Computed values

KLiN$_2$H$_4$S$_2$O$_6$ (P2$_1$); r2SCAN meta-GGA; ΔE$_f$: -1.24 eV per atom
Ti6Zn5In (Immm); r2SCAN meta-GGA; ΔE$_f$: -0.26 eV per atom
CaLa$_3$Zn$_2$ (Pmc2$_1$); r2SCAN meta-GGA; ΔE$_f$: -0.22 eV per atom
TaV$_3$Mo$_4$ (Pmmm); r2SCAN meta-GGA; ΔE$_f$: -0.12 eV per atom